We ran transition-state theory on RPBE//r²SCAN+rVV10 on the reaction O-H* + O-AlBr2* → (O)2AlBr* + HBr (later ligand exchange; following O-H* + AlBr3 → O-AlBr2* + HBr; the grafted Al is bonded to one O and one OH of the surface) on OH-terminated amorphous SiO2 (4.1 OH/nm²) (surface supercell of 1.45 nm²) (remark: r2SCAN+rVV10 missed its lab check on barriers; one patch of a glass that a learned potential made; the products lie above the transition state) and found that its log10 of the rate constant in s⁻¹ at 100 °C is -2.2, its log10 of the rate constant in s⁻¹ at 200 °C is 1.2, its log10 of the rate constant in s⁻¹ at 300 °C is 3.3 and its log10 of the rate constant in s⁻¹ at 400 °C is 4.9.
When a substitutional F impurity at the O site complexed with a substitutional Ti impurity at the Hf site in ferroelectric orthorhombic hafnium dioxide (charge -1, spin 1, on the O site with 3 Hf at a mean 2.10 Å, about C1 symmetry, nucleus: Hf with 7 O at 2.06 to 2.23 Å, 3.32 Å from the atom with the most spin) is calculated with r²SCAN on HSE06 geometries (remark: hardly checked against measurements for such a metal; the electron may be partly the host's own; the isotropic part lacks core polarization), the ¹⁷⁷Hf Fermi contact hyperfine interaction is 2.42 MHz and the ¹⁷⁷Hf anisotropic hyperfine parameter b (A∥ = a + 2b) is -0.20 MHz.